Calculated properties

GeSi7 (I-42m), +3% biaxial strain in the (001) plane by Tersoff (force field) => E_strained − E_unstrained 15.58 meV/atom, average in-plane stress (σxx + σyy)/2 (tensile > 0) 3.999 GPa
In4GaAs3Sb2 (R3m), +1% biaxial strain in the (11-20) plane by r2SCAN => E_strained − E_unstrained 1.663 meV/atom, average in-plane stress (σxx + σyy)/2 (tensile > 0) 0.939 GPa